Calculated properties

compound	symmetry	system	method	result
Fe2Pd5	C2/c	-1.6% uniaxial strain along [010]	PBEsol	density of states within about 0.4 eV of the Fermi level 0.853 states/eV per atom; spin polarisation near the Fermi level -54.39 %; largest spin moment on one atom 3.127 μB; energy relative to the unstrained cell 2.101 meV/atom; uniaxial stress, positive in tension -3.127 GPa
In$_5$C$_3$P	No. 186	-	HSE06	density of states within about 0.4 eV of the Fermi level 0.037 states/eV per atom
Cs$_2$LiRuC$_6$N$_6$	No. 225	-	r2SCAN	density of states within about 0.4 eV of the Fermi level 0.262 states/eV per atom; spin polarisation near the Fermi level -86.16 %; largest spin moment on one atom 0.709 μB
Au6InSn	Fmmm	-	r2SCAN	density of states within about 0.4 eV of the Fermi level 0.322 states/eV per atom
Fe$_4$Co$_8$SiGe$_3$	No. 221	-	PBEsol	density of states within about 0.4 eV of the Fermi level 1.150 states/eV per atom; spin polarisation near the Fermi level -68.63 %; largest spin moment on one atom 2.729 μB
MoNbS$_4$	No. 59	-	LDA	density of states within about 0.4 eV of the Fermi level 0.541 states/eV per atom
Au$_2$InPd$_7$Sn$_2$	No. 8	-	r2SCAN+rVV10	density of states within about 0.4 eV of the Fermi level 0.405 states/eV per atom
NbMoAs4	P2/m	+0.75% shear strain between [010] and [001]	PBEsol	density of states within about 0.4 eV of the Fermi level 0.360 states/eV per atom; energy relative to the unstrained cell 0.359 meV/atom; shear stress 0.895 GPa
Nb$_4$TiC$_3$	No. 194	-	PBEsol	density of states within about 0.4 eV of the Fermi level 0.667 states/eV per atom
bismuth dioxide (BiO$_2$)	No. 136	initial structure: rutile	M06-SX	density of states within about 0.4 eV of the Fermi level 0.243 states/eV per atom
IrWO$_4$	No. 109	-	vdW-DF-cx	density of states within about 0.4 eV of the Fermi level 0.471 states/eV per atom
SrFeRhAs$_2$	No. 5	-	HSE06	density of states within about 0.4 eV of the Fermi level 0.299 states/eV per atom